First-principles data

Crystal, System, Theory, Remark, Result
clean β-Si3N4(0001) slab, "Ta atom (bonded to 4 N and H, and to N of the surface) of intact adsorbed Ta(NtBu)(NEt2)3, coverage 0.67 per nm²", r2SCAN+rVV10, "the surface is metastable, as it has a lower form", shortest Ta–N bond 1.75 Å; largest bond length d(Ta–N) 2.24 Å; bond length d(Ta-H) 2.22 Å; distance from adsorbate Ta to the bonded surface N atom 2.46 Å; height z (z = 0 at the top heavy atom of the adsorbate-free surface) 2.4 Å
"bare cubic TaN(100), distorted", "surface Ta atom (bonded to 5 N, and to O of the adsorbate; 0.7 Å below the adsorbate-free surface's top heavy atom; one of 2 alike) beside intact adsorbed W(CO)6, coverage 0.65 per nm²", r2SCAN+rVV10, "the thin slab distorts; the surface is metastable, as it has a lower form; a lower magnetic state wasn't used", shortest Ta–N bond 2.14 Å; largest bond length d(Ta–N) 2.30 Å; Ta(surface)-O(adsorbate) bond distance 2.28 Å